Computed values

compound  space group  system  theory  remark  result
Si dangling bond (backed by two O and one Si) with added O near the interface of SiO2 on Si(001) (model 2)  -  0.9 Å deep in a-SiO₂, measured from interface 1  r²SCAN  one site in one model; shallow levels aren't counted; a lower structure may be missing; the passivant also bonds to other atoms  stable charge state q for EF = EV (Si) 1 e; q(EF = EC), Si -1 e
reaction Ru(chd)(CO)3* → Ru(chd)(CO)2* + CO* on Al-terminated RuAl(100) precovered with 16.1 H per nm²  -  1.61 nm² cell, chd: 1,3-cyclohexadiene  optB88-vdW//rev-vdW-DF2  the same calculation in rev-vdW-DF2 missed its lab check on clean surfaces' barriers; the saddle has no imaginary mode on a rigid slab; the saddle is mainly another motion than the bond's breaking  ETS − EIS, with the adsorbed reactant as initial state 0.51 eV; ETS − E(gas-phase reactant) -1.74 eV; TS energy shift, covered minus clean surface, gas-referenced -0.68 eV
the reactant complex of the gas-phase protolysis W(NH2)2F4 + NH3 → W(NH2)3F3 + HF  -  singlet  ωB97M-V//ωB97X-D3(BJ)  not checked against measurements  enthalpy relative to the separated reactants at 298 K -58.6 kJ/mol
amorphous SnO₂ network  -  reaction Sn-O + NH3 → Sn-NH2 + H-O of one molecule with one Sn-O bond, for the bond that gave the lowest TS in the search  r²SCAN on r²SCAN+rVV10 geometries  barely checked against measurements; a learned potential made the glass; probably about 0.2 eV too low, to judge by coupled cluster on molecules; the search is unsure in glasses with a metal; the attacked bond doesn't fully break; includes the molecule's move from another atom, where it may react more easily  activation energy Ea from the lowest-energy pre-reaction state at the bond 0.47 eV
surface reaction CH₃NC(CH)N* → CH₃NCCH* + N* over θ-CuAl₂(101) (Al/Cu termination)  -  -  RPBE//rev-vdW-DF2  not checked against measurements; the surface itself rearranges  reaction energy E_rxn, non-interacting separate adsorbates 0.77 eV
clean Si(111)-(2×2) adatom reconstruction  -  reaction B(CH3)3(g) → B(CH3)2* + CH3* (dissociative adsorption; B(CH3)2 goes to the Si rest atom and CH3 to the Si adatom) at an adatom and the nearest rest atom (bare Si and bare Si), surface supercell of 1.54 nm²  r²SCAN+rVV10  this method missed its lab check on barriers  activation energy from the adsorbed state 0.83 eV; apparent barrier referenced to separated reactants 0.19 eV; activation energy of the reverse reaction 1.94 eV; Ea,overall (largest energy increase from any state to a later one) 0.83 eV
bare Ag(111) following nitrogen adsorption, 10.4 × 10¹⁴ cm⁻² N added  -  reaction N(g) → N(surface), cell area 0.86 nm²  rev-vdW-DF2//r²SCAN+rVV10  r2SCAN+rVV10 missed its lab check; a rebuilt layer, which a real surface needn't reach  ΔEr averaged over coverage from 0 to this value -2.62 eV
an adlayer of NH2 on Al-terminated D023-ZrAl3(110)  -  1.47 nm² cell  RPBE//rev-vdW-DF2  not checked against measurements; the surface itself rearranges  E_f per adsorbate at 10.2 nm⁻² (average, referenced to NH₃(g) and H₂(g)) -0.35 eV
beta-Ga2O3  C2/m  In on Ga's site next to a vacancy of O, charge +1, spin 1/2, on the Ga site with 4 O at a mean 1.84 Å and the O site with 3 Ga at a mean 1.91 Å, about Cs symmetry, nucleus: In with 3 O at 2.05 to 2.07 Å, part of the defect and with the most spin  PBEsol on HSE06 geometries  this charge is never the stable one; the isotropic part lacks core polarization  ¹¹⁵In isotropic hyperfine constant 3998 MHz; ¹¹⁵In anisotropic HF coupling A_aniso (A∥ = A_iso + 2A_aniso) 96.1 MHz
amorphous InGaO_x (In/Ga = 3/1)  -  O atom (bonded to 4 In; 2.83 Å from the defect) at interstitial H (charge -1; as a hydroxyl; nearest metals Ga at 2.3 Å, In at 2.7 Å, In at 2.8 Å, In at 2.9 Å and In at 3.1 Å)  LAK on r²SCAN geometries  such values missed their lab check; a learned potential made the glass; metals trap two of the electrons, and in HSE06 such forms are almost never as stable as charge +1; includes a lasting rearrangement of the glass  C_Q(¹⁷O) 2.40 MHz
m-hafnium dioxide  -  N substitutional on O complexed with a Ta substitutional on Hf, on O bonded to 3 Hf at 2.08 Å on average, magnetization 0 μB per cell at charge +2 and 1 μB per cell at charge +1  r²SCAN  one charge is never the lowest (negative U); one vibration describes it poorly; such values missed their lab check  effective phonon energy at charge +2, +2/+1 configuration coordinate 61 meV; Huang–Rhys factor in charge state +1, starting from the geometry of charge state +2 94; effective phonon energy at charge +1, +2/+1 configuration coordinate 38 meV
amorphous InGaO_x (In/Ga = 1/1)  -  O atom (bonded to 2 In and 2 Ga; 3.76 Å from the defect) at interstitial H (charge -1; as a hydroxyl; nearest metals Ga at 2.4 Å, In at 2.7 Å, In at 2.8 Å, Ga at 3.0 Å and Ga at 3.1 Å)  r²SCAN  such values missed their lab check; a learned potential made the glass; it may ionize in a larger cell; metals trap two of the electrons, and in HSE06 such forms are almost never as stable as charge +1  C_Q(¹⁷O) 2.48 MHz; asymmetry parameter η of the electric field gradient tensor 0.79
first intermediate in the aqueous cleavage of the Si-F bond of Si(OH)3-F by water  -  6 further explicit waters, in pure water, associative path; at this point: adduct  ωB97M-V/SMD//B3LYP-D4  -  WBI of the Si–F bond to the leaving group 0.51; partial charge on the central Si from IAO population analysis 1.93 e; leaving F atom charge (IAO) -0.65 e
(111) face of bare iridium  -  ordered monolayer of the carboxylic acid C12H25NO2 (R-COOH → RCOO* + ½ H2, R = 11-aminoundecyl), grafting density 5.24 molecules/nm², 1 per simulation cell  optB88-vdW on rev-vdW-DF2 geometries  not checked against measurements; a thicker slab probably binds a little more strongly  energy of reaction per attached molecule starting from the unfunctionalised substrate and the gas (negative if downhill) -2.10 eV
lone indium adatom on monolayer MoSe₂  -  unreacted on the surface  r²SCAN+rVV10  this method missed its lab check  adatom binding energy Eb, free-atom reference (positive = bound) 1.22 eV
sphalerite (zinc(II) sulfide)  -  S antisite on the Zn site, q = +2, point group Cs  RPBE at r²SCAN's lattice  the structure may be metastable in r2SCAN; the ground state's spin is unsure; the defect has a further local mode, which wasn't calculated  d_min(S–S) at the defect (cell of 64 lattice sites, single k-point) 1.997 angstrom